Simulation summary

r2SCAN on HSE06 geometries gives the Sn_Hf-Y_Hf associate in monoclinic HfO2 (P2_1/c, #14) (charge +1, spin 1, about C1 symmetry, nucleus: Hf with 7 O at 2.01 to 2.34 Å, 3.8 Å from the atom with the most spin) (remark: the isotropic part lacks core polarization) an A_iso(¹⁷⁷Hf) of -11.4 MHz and an axial part (A∥ − A_iso)/2 of the ¹⁷⁷Hf hyperfine tensor of 0.56 MHz.

r2SCAN on HSE06 geometries gives the La_Zr-V_O associate in ordered Hf0.5Zr0.5O2 (Pc, #7) (polar orthorhombic phase, Hf and Zr in alternate (001) planes, charge 0, spin 1/2, on the O site with 1 Hf and 2 Zr at a mean 2.11 Å, about C1 symmetry, nucleus: Hf with 6 O at 2.04 to 2.20 Å, with the most spin) (remark: the isotropic part lacks core polarization) an A_iso(¹⁷⁷Hf) of 154 MHz and an axial part (A∥ − A_iso)/2 of the ¹⁷⁷Hf hyperfine tensor of 10.8 MHz.